First-principles data

Calculations on the 12 In atoms in amorphous In-Ga oxide (In:Ga = 1:5) (defect-free, quenched sample 4) with HSE06 on r²SCAN geometries (remark: such values missed their lab check, which had only other elements; a learned potential made the glass) yield an absolute indium-115 quadrupolar coupling C_Q averaged over all indium atoms of 187 MHz, a ⟨abs(C_Q)⟩ of ¹¹⁵In over the 4 sites with 5 In–O bonds each of 172 MHz and a ⟨abs(C_Q)⟩ of ¹¹⁵In over the 8 sites with 6 In–O bonds each of 194 MHz.